compound	symmetry	system	functional	remark	result
WRh<sub>2</sub>Co	Amm2, no. 38	cobalt-site nickel, 1 in 8	PBEsol	-	density of states within about 0.4 eV of the Fermi level 0.729 states/eV per atom; spin polarisation near the Fermi level -4.21 %; net spin moment of the cell 4.547 μB; largest spin moment on one atom 0.679 μB
PtCu4	I4/mmm	-	HSE12s	-	density of states within about 0.2 eV of the Fermi level 0.232 states/eV per atom
YCuC	P42/mmc	-	r2SCAN	-	lattice constant a 3.744 Å; lattice constant c 6.761 Å; density 5.763 g/cm³; mean distance to the nearest neighbour 2.089 Å; mean distance from Y to its 4 nearest neighbours 2.522 Å
ReSeTe	-	neutral tellurium antisite on the selenium site (site 2 of 2) in a sheet, 36-atom cell	HSE06	doubtful	ionization energy 5.32 eV
CrAu<sub>8</sub>Ag<sub>2</sub>	P-1, no. 2	(100) surface, 9.8 Å film	rMS-RPBEl	not the ground state	net magnetic moment 0.38 μB/atom
HfTa<sub>4</sub>VC<sub>4</sub>	P2/m, no. 10	carbon-site nitrogen (next to 2 Hf, 3 Ta and 1 V), 1 in 16	SevenNet-0 (machine-learned potential)	-	substitution energy -1.14 eV
LaYRuCu	F-43m	-	PBEsol	-	formation energy -0.17 eV/atom
Rh<sub>2</sub>WO<sub>6</sub>	P4<sub>2</sub>/mnm, no. 136	(001) surface, 4.5 Å film	rMS-RPBEl	-	electron affinity 4.43 eV
V<sub>2</sub>MoGe<sub>2</sub>	P4/mbm, no. 127	-	LDA	-	volume 13.8 Å³/atom
TiAuAl	I4mm	(110) surface, 4.1 Å film	rVV10+SOC	-	density of states within about 0.2 eV of the Fermi level 1.434 states/eV per atom
SbAlTe<sub>3</sub>	P2<sub>1</sub>/m, no. 11	(010) surface, 8.1 Å film	SCAN	-	computed band gap 1.33 eV
VTaNbC<sub>3</sub>	I4mm, no. 107	(110) surface, 4.4 Å film	vdW-DF2	-	density of states within about 0.2 eV of the Fermi level 0.518 states/eV per atom